Calculations on Ti4InSn [C2/m] with r²SCAN yield a mean imaginary dielectric constant ε₂ due to interband transitions at wavelengths of 800 to 2500 nm of 29.
Calculations on HoCoSi [Pnma] with r²SCAN yield a Co-site V_zz of 4.84 ×10²¹ V/m², a η_Q(Co) of 0.95, a modulus of the cobalt nuclear quadrupole coupling e²Qq/h of 49.2 MHz, a highest pure quadrupole resonance frequency of cobalt of 9.52 MHz, a Si-site V_zz of 1.55 ×10²¹ V/m² and a η_Q(Si) of 0.35.
Calculations on Rb3Ba2PuO6 [C2/m] with r²SCAN+U yield a calculated electronic band gap of 1.85 eV.
Calculations on CaCd2TeO6 [P21/c] with r²SCAN yield a Te-site V_zz of -3.49 ×10²¹ V/m² and a η_Q(Te) of 0.60.
With r²SCAN+rVV10, we obtain for PdInTiTe3 [P21/m] a centroid of the occupied Ti 3d PDOS (E_F = 0) of -1.95 eV, an occupation n_5s per Te atom of 1.8, a centroid of the occupied Te 5s PDOS (E_F = 0) of -11.43 eV, an occupation n_5p per Te atom of 4.3 and a centroid of the occupied Te 5p PDOS (E_F = 0) of -3.02 eV.
With r²SCAN, we obtain for MnCu5Zn6 [Immm] a 44 component of the elastic stiffness tensor in Voigt notation of 88.4 GPa, a 55 component of the elastic stiffness tensor in Voigt notation of 53.5 GPa and a 66 component of the elastic stiffness tensor in Voigt notation of 89.2 GPa.
Calculations on Ba2Zn3Ga2 [C2/m] with r²SCAN yield a Ba 5d PDOS at E_F (states/eV/Ba atom) of 0.90, a Zn 3d PDOS at E_F (states/eV/Zn atom) of 0.010, a Ga 4s PDOS at E_F (states/eV/Ga atom) of 0.038 and a Ga 4p PDOS at E_F (states/eV/Ga atom) of 0.76.
Calculations on CsAsIF3 [C2/m] with r²SCAN shifted to the HSE06 gap yield a long-wavelength limit of the optical refractive index n_∞ of 1.78, a high-frequency dielectric constant of 3.17, a 589 nm refractive index of 1.83, a birefringence Δn at long wavelengths of 0.137, an optical birefringence at 589 nm of 0.167 and an Abbe no. of 20.
With r²SCAN, we obtain for Mo3N2 [R-3m] an occupation n_4d per Mo atom of 4.7, a centroid of the occupied Mo 4d PDOS (E_F = 0) of -3.30 eV, an occupation n_2p per N atom of 4.0 and a centroid of the occupied N 2p PDOS (E_F = 0) of -5.98 eV.
With r²SCAN+U, we obtain for SrCoPaO5 [C2/c] a mean Sr Bader volume of 18.0 Å³, a mean Co Bader volume of 10.3 Å³, a mean Pa Bader volume of 15.7 Å³ and a mean O Bader volume of 16.2 Å³.
With r²SCAN, we obtain for K2TlYO4 [P2/m] a nearest-neighbour bond length d(Y–O) of 2.29 Å, a nearest-neighbour bond length d(Tl–O) of 2.32 Å and a nearest-neighbour bond length d(K–O) of 2.72 Å.
Calculations on Sr2Mg16Al [R3m] with r²SCAN yield a formation enthalpy of -0.05 eV per atom.